DFT results

Al2O3 [R-3, No. 148] (+4.5% shear strain between [1-100] and [0001]) was studied in RPBE, where its strain-induced change in total energy equals 5.238 meV atom⁻¹ and its τ_shear equals 3.922 GPa.
PrCuAl3 [I4mm, No. 107] (+0.75% shear strain between [110] and [001]) was studied in PBEsol, where its magnetic moment equals 0.43 μB per atom.
When In0.5Ga0.5P (phase not stated) is measured, the band gap is 1.83 eV (p-type). ordered In0.5Ga0.5P [P3m1, No. 156] (+3% shear strain between [11-20] and [1-100]) was studied in GW (G₀W₀@PBE), where its calculated band gap equals 1.28 eV.
SnSi7 [P3m1] was studied in rSCAN, where its mean density of states in a window of roughly ±0.2 eV centred on EF equals 0.056 states/eV per atom.